{"formula": "Li3N", "sg": "P6/mmm", "case": "(10-10) surface, 12.5 Å film", "xc": "HSE06@PBE", "calculated direct band gap [eV]": 2.092}
{"formula": "zirconium(IV) oxide", "sg": "P4_2/nmc", "case": "(100) face, slab thickness = 9.1 Å", "xc": "HSE06@PBE", "calculated direct band gap [eV]": 4.920, "experiment": "ZrO2 (tetragonal, P42/nmc): smallest direct gap 5.87 eV (film, nanostructure, 5 nm layers in Al2O3 nanolaminate, Al2O3 absorption subtracted, optical transmission and reflection)"}
{"formula": "gallium orthoniobate", "sg": "C2/m", "case": "(110) face, slab thickness = 10.8 Å", "xc": "r2SCAN", "calculated direct band gap [eV]": 3.900}
{"formula": "zinc-blende CdTe", "sg": "F-43m", "xc": "revPBE", "calculated direct band gap [eV]": 0.678, "experiment": "band gap 1.56 eV (zincblende, 300 K)"}
{"formula": "monoclinic digallium trisulfide", "xc": "GLLB-SC", "calculated direct band gap [eV]": 3.056, "experiment": "band gap 3.2 eV"}
{"formula": "rock-salt caesium chloride", "xc": "PBE", "calculated direct band gap [eV]": 4.863, "experiment": "CsCl (CsCl type, Pm-3m): band gap 8.3 eV (mostly low-temperature values)"}
{"formula": "tin(II) oxide", "sg": "Pmn2_1", "case": "freestanding sheet, 4L", "xc": "PBEsol+D3", "calculated direct band gap [eV]": 1.668, "experiment": "bulk SnO (P4/nmm): smallest direct gap 2.27 eV"}
{"formula": "gallium aluminum antimonide Ga2Al3Sb5", "sg": "Cm", "case": "(010) face, slab thickness = 4.4 Å", "xc": "PBE", "calculated direct band gap [eV]": 1.386}